Crystal & System & Theory & Remark & Energy to desorb the gaseous product [eV] \\
\hline
silanol-terminated alpha-cristobalite SiO2 (101) surface, 4.9 OH nm⁻², all single silanols & etch step (*NH)2(*O)SiF + HF(g) + HF(g) → (*NH)(*O)SiF2···*NH2 + HF(g) (HF adding across the Si-N back bond, with a second HF as the proton's relay; NH in place of two of the site's O neighbours), 1.63 nm² cell & HSE06-D3(BJ)//r²SCAN+rVV10 & not checked against measurements; a better way to the gas may need less & 0.61 \\